Calculated properties

Formula & Symmetry & Case & Functional & Remark & Calculated Eg [eV] \\
\hline
B2 AlY & - & - & DFT-HSE06 & - & 0.00 \\
rhombohedral RbIrTe2 (rubidium iridium telluride) & R-3m & (11-20) surface, 8.2 Å film & DFT-r2SCAN & - & 0.45 \\
orthorhombic FrCuO2 (francium copper oxide) & Cmcm & (100) surface, 5.5 Å film & DFT-PBEsol & - & 0.93 \\
monoclinic Ca3SrSiGe & Pm & - & DFT-HSE06 & - & 0.84 \\
monoclinic PdRh2PtAg2 intermetallic & C2/m & - & DFT-HSE06 & - & 0.00 \\
Ba2S5O & C2 & - & DFT-r2SCAN & doubtful: it relaxed to a cell whose proportions differ from the given one's by over 8% & 0.99 \\
trigonal SrIrCoO6 (strontium iridium cobalt oxide) & P312 & (11-20) surface, 5.1 Å film & DFT-PBEsol & - & 0.28 \\
TiAgIn & P63/mmc & (11-20) surface, 4.6 Å film & DFT-HSE06 & - & 0.00 \\
Mn2Co8Al5In & P2/m & - & DFT-HSE06 & - & 0.00 \\
TaSn2 & Fddd & (100) surface, 5.6 Å film & DFT-HSE06 & - & 0.00 \\
tetragonal InSn2 intermetallic & I4/mmm & - & DFT-HSE06 & - & 0.00 \\
cubic Ag3InTiSe4 (silver indium titanium selenide) & P-43m & - & M06-SX & - & 2.34 \\